AgInCr4Se8 [F-43m], at 300 K by r²SCAN => median free path (heat carriers) 120 nm, median speed (heat carriers) 2.1 km/s, median lifetime (heat carriers) 42 ps
Gd2TeS2 [P-3m1] by r2SCAN+rVV10 => rms displacement along one axis at 298 K (Gd) 0.093 Å, rms displacement along one axis at 298 K (Te) 0.095 Å, rms displacement along one axis at 298 K (S) 0.094 Å
Y2Zr2O7 [Fd-3m] by r²SCAN (remark: without LO-TO splitting) => highest zone-center phonon 778 cm⁻¹
β-MgAgSb [P4/nmm] by HSE06 + SOC => undoped carriers of each sign (300 K) 4.8e+20 per cm³, undoped carriers of each sign (600 K) 4.9e+20 per cm³, undoped carriers of each sign (900 K) 5.2e+20 per cm³
C15 LaMg₂ [No. 227] by r²SCAN => phonon-limited resistivity at 300 K 54.0 μΩ cm
AgFeF5 [C2/c], at 300 K by r2SCAN+U => lattice thermal conductivity 2.1 W/(m K), isotopically pure lattice thermal conductivity 2.1 W/(m K), lattice thermal conductivity in 100 nm grains 2.0 W/(m K), lattice thermal diffusivity 0.85 mm²/s, isochoric heat capacity 2.51 MJ/(m³ K), heat capacity weighted anharmonic linewidth percent of frequency 6.0
trigonal Cs₂Al₂Sb₂O₇ [No. 164], at 600 K by r²SCAN => median free path (heat carriers) 9.2 nm, median speed (heat carriers) 2.2 km/s, median lifetime (heat carriers) 4.7 ps
rhombohedral ScZrN₂ [No. 166] by r²SCAN => nearest neighbours (Sc–N) 2.27 Å, nearest neighbours (Zr–N) 2.27 Å
Te-I, at 300 K by r2SCAN+rVV10 => lattice thermal conductivity 1.6 W/(m K), isotopically pure lattice thermal conductivity 1.6 W/(m K), lattice thermal conductivity in 100 nm grains 1.2 W/(m K), lattice thermal diffusivity 1.4 mm²/s, isochoric heat capacity 1.19 MJ/(m³ K), heat capacity weighted anharmonic linewidth percent of frequency 2.1; vs lab value: thermal conductivity = 2.3 W/(m K) (trigonal, 298 K)
orthorhombic HgCd₂Te₂Se [No. 36] by r2SCAN+rVV10 => non-polar reference's energy above the crystal 124 meV/atom
cubic CaIn₂O₄ [No. 227] by r²SCAN => vibrational free energy (50 K) 58 meV/atom, vibrational free energy (100 K) 57 meV/atom, vibrational free energy (200 K) 47 meV/atom, vibrational free energy (298 K) 30 meV/atom, vibrational free energy (600 K) -62 meV/atom, vibrational free energy (1000 K) -241 meV/atom
defect chalcopyrite CdIn₂Te₄ [No. 82] by r2SCAN+rVV10 => nearest neighbours (In–Te) 2.80 Å, nearest neighbours (Cd–Te) 2.83 Å